1. SiC in F-43m, V on Si's site at the Si core of the Lomer edge dislocation, Burgers vector 1/2⟨110⟩, line along ⟨110⟩, glide plane (001), core structure: 5/7 ring, one defect per 12.3 Å of line: HSE06 on r2SCAN geometries (remark: the same calculation in r2SCAN missed its lab check in Si; the crystal between the cell's cores is strongly sheared) Eb to the dislocation (Eb > 0 attractive), EF at midgap, q_core = 0, q_bulk = +1 1.01 eV, defect–dislocation binding energy for q = +1, positive for attraction 0.61 eV, defect–dislocation binding energy for q = 0, positive for attraction 1.05 eV
2. silicon in Fd-3m, Ni_i at the core of the undissociated 60° dislocation, Burgers vector 1/2⟨110⟩, line along ⟨110⟩, glide plane (111), core structure: glide set, with a 5/7 ring and its core atoms paired along the line, one defect per 15.4 Å of line: dielectric-dependent r2SCAN hybrid on r2SCAN geometries (remark: the same calculation in r2SCAN missed its lab check) defect–dislocation binding energy for q = 0, positive for attraction 0.45 eV
3. gallium arsenide in F-43m, Ga substituting for As at the As-core 60° perfect dislocation, Burgers vector 1/2⟨110⟩, line along ⟨110⟩, glide plane (111), core structure: glide set, with a 5/7 ring and a single period, one defect per 16.0 Å of line: dielectric-dependent r2SCAN hybrid on r2SCAN geometries (remark: the same calculation in r2SCAN missed its lab check in Si) Eb to the dislocation (Eb > 0 attractive), EF at midgap, q_core = 0, q_bulk = -1 2.06 eV